Calculated properties

Q: What does r2SCAN give for the Σ3 (111)[1-10] STGB in RhAl (CsCl structure) (uniaxial strain along the GB normal at 0 K with no lateral strain, 28-site bicrystal supercell, shortest dimension 4.2 Å, 12 Å between GBs, E_cut = 450 eV, zero strain at the clean bicrystal length, positive in tension)?
A: The normal stress at 0% elongation is 0.0 GPa, the normal stress at 3% elongation is 8.4 GPa, the normal stress at 6% elongation is 14.6 GPa, the normal stress at 9% elongation is 19.1 GPa, the normal stress at 10.5% elongation is 20.9 GPa and the normal stress at 11.25% elongation is 16.9 GPa.